Computed values

Task: estimate the harmonic transition-state theory on optB88-vdW//rev-vdW-DF2 result for the elementary step RuCl2(CO)3* → RuCl2(CO)2* + CO* over Ru(0001) in the presence of 3.9 preadsorbed CH3 species per nm² (1.02 nm² cell) (remark: the same calculation in rev-vdW-DF2 missed its lab check on clean surfaces' barriers; it may split as it lands; may be too fast, as any rise to the separated fragments isn't counted).
Answer: log10(k$_{1}$/s⁻¹), forward step, T = 200 °C 9.2, log10(k$_{1}$/s⁻¹), forward step, T = 300 °C 9.7 and log10(k$_{1}$/s⁻¹), forward step, T = 400 °C 10.1